orthorhombic Na3Cu4S4 [Pbam], r2SCAN structure, axes c < a < b / PBEsol + Boltzmann transport with a constant relaxation time (remark: the same calculation in r2SCAN missed its lab check on Hall coefficients for a constant mean free path; the mean Hall coefficient's sign depends on the scattering that is assumed; so anisotropic that a polycrystal's value can lie far from the mean; numerically unsure, as it hardly conducts in one direction) / ordinary Hall coefficient R0 at 295 K in a weak field parallel to a (negative for electron-like carriers): -3.74 ×10⁻¹⁰ m³/C / ordinary RH (B ∥ b, B → 0, 295 K): -9.91 ×10⁻¹⁰ m³/C / ordinary part of the weak-field Hall coefficient at 295 K for H//c (RH < 0 if electron-like): 9.99 ×10⁻¹⁰ m³/C / ordinary RH at 295 K (low-field limit, directional average, negative if electron-like): -1.22 ×10⁻¹⁰ m³/C
orthorhombic TaNi2TeSe [Pnma], r2SCAN structure, axes b < a < c / LAK + Boltzmann transport with a constant mean free path (remark: the same calculation in r2SCAN missed its lab check; without dispersion, so weakly bound layers or chains may lie too far apart; a component's sign depends on the scattering that is assumed; so anisotropic that a polycrystal's value can lie far from the mean; numerically unsure, as it hardly conducts in one direction) / ordinary Hall coefficient R0 at 295 K in a weak field parallel to a (negative for electron-like carriers): 5.00 ×10⁻¹⁰ m³/C / ordinary RH (B ∥ b, B → 0, 295 K): 0.447 ×10⁻¹⁰ m³/C / ordinary part of the weak-field Hall coefficient at 295 K for H//c (RH < 0 if electron-like): 5.69 ×10⁻¹⁰ m³/C / ordinary RH at 295 K (low-field limit, directional average, negative if electron-like): 3.71 ×10⁻¹⁰ m³/C